1. CoRhAu (P4/nmm): DFT-r2SCAN N(E) within ~0.2 eV of E_F 0.658 states/eV per atom, spin polarisation of the electronic states near the Fermi level -41.78 %, maximum atom-resolved spin moment 2.170 Bohr magnetons
2. LaNiO2 (P4/mmm): optPBE-vdW N(E) within ~0.2 eV of E_F 0.320 states/eV per atom, avg. Fermi velocity v_F 4.611 10⁵ m/s, spin polarisation of the electronic states near the Fermi level -12.60 %, maximum atom-resolved spin moment 0.139 Bohr magnetons